Formula, Space group, System, Method, Remark, Ionization energy [eV]
InSm₃S₆(1 1 0) surface, Pnnm, "InS₂ (out of In₂S₂) termination above S, from the bulk band edges", DFT-r2SCAN, 4f levels left out, 6.30
CdCu₂SiS₄(1 0 5) surface, I4̄2m, "Cu termination above S and Cd, from the bulk band edges", DFT-HSE06, -, 5.91
As₂SeS₂(1 0 0) surface, P2₁/c, "S termination above As, from the bulk band edges", DFT-HSE06, -, 5.89
MgZnSe2, Pmn21, "(100) surface, ending in MgZnSe2 over MgZnSe2, from the bulk band edges", r2SCAN+rVV10, -, 6.19
Sc₂MnTeO₈(0 2 1) surface, Cmmm, "a half-occupied layer of TeO₂ termination above O, from the bulk band edges", DFT-HSE06, -, 6.88
VMgO₂(101̄10) surface, R3̄m, "O termination above MgV, from the bulk band edges", r2SCAN+U, -, 4.26
ZnCu₂SiTe₃S(1 1 1̄) surface, Cm, "Te termination above Si, from the bulk band edges", DFT-r2SCAN, -, 5.09
Ca₂BaSe₃(101̄0) surface, P3̄m1, "a half-occupied layer of BaSe termination above CaSe, from the bulk band edges", DFT-HSE06, -, 4.69
GeP₂ (germanium diphosphide), Pbam, "(0 1 0) surface, P termination above P and P, from the bulk band edges", DFT-HSE06, -, 5.69
AgCuCdSiSe4, I-4, "(001) surface, ending in Ag (out of AgCu) over 2 Se, from the bulk band edges", DFT-r2SCAN, -, 4.82
BeZn₃S₄(1 1 0) surface, I4̄2m, "S termination above 2 Zn, from the bulk band edges", DFT-r2SCAN, -, 6.36
Mn2TiO4, P4322, "(100) surface, ending in half a plane of O over 2 Mn, from the bulk band edges", DFT-HSE06, -, 4.70
Ba₅Sb₄(2 0 1) surface, Cmce, "a half-occupied layer of Ba termination above Ba and 2 Sb, from the bulk band edges", r2SCAN+rVV10, -, 3.08
Mn₃KCs₂F₁₂(0 0 1) surface, C2/c, "a half-occupied layer of K termination above Cs, from the bulk band edges", r2SCAN+U, -, 5.17
ZnY₂BaO₅(0 1 1) surface, Pnma, "Zn termination above O, from the bulk band edges", DFT-r2SCAN, -, 4.58
Mo₂FeS₄(1 0 1̄) surface, C2/c, "2 S termination above S, from the bulk band edges", DFT-HSE06, -, 5.11
BeGeN2, I-42d, "(110) surface, ending in BeGeN2 over BeGeN2, from the bulk band edges", DFT-r2SCAN, -, 6.56
Sr₆CaSnB₆O₁₈(101̄1) surface, R3̄, "O termination above B, from the bulk band edges", DFT-HSE06, -, 7.54
CsNiCl₃ (cesium nickel chloride), P6₃/mmc, "(213̄0) surface, Cl termination above Cl, Cs and Cl, from the bulk band edges", DFT-HSE06, -, 7.53
beta-TeO2, Pbca, "(010) surface, ending in O over Te, O and O, from the bulk band edges", r2SCAN+rVV10, -, 6.97
Sr2Ni(PO4)2, P21/c, "(100) surface, ending in SrO over O, from the bulk band edges", DFT-HSE06, -, 6.48
BaZnAsF, P4/nmm, "(102) surface, ending in ZnF over BaAs, from the bulk band edges", DFT-r2SCAN, -, 3.53
Cu6TaNbS8, P-4m2, "(110) surface, ending in half a plane of Cu over 4 S, from the bulk band edges", DFT-r2SCAN, -, 4.76
Au₂PtMgO₄(0 0 1) surface, P2/m, "2 O termination above MgPt, from the bulk band edges", DFT-r2SCAN, -, 7.43